Calculated properties

| compound | symmetry | functional | result |
|---|---|---|---|
| LaSc$_5$Ru$_4$ | P4/mmm | r²SCAN | Re ε$_r$ at 633 nm wavelength 1.5; imaginary permittivity ε″ at 633 nm 14 |
| ordered CdTe$_{0.2}$S$_{0.8}$ | P3m1 | r2SCAN+rVV10 | in-plane electron effective mass m*$_{ab}$ 0.15 m_e; electron m* (∥ c) 0.18 m_e |
| Rb$_2$AgVTe$_4$ | Fddd | r2SCAN+rVV10 | E$_{hull}$ 37 meV/atom; cohesive energy 3.18 eV/atom; mass per unit volume 4.89 g/cc; DFT+SOC formation energy -0.702 eV/atom |
| MgNbB$_4$ | Immm | r²SCAN | L* value 75; redness (a*) 0.00; yellowness (b*) 5; CIE 1976 a,b chroma 5 |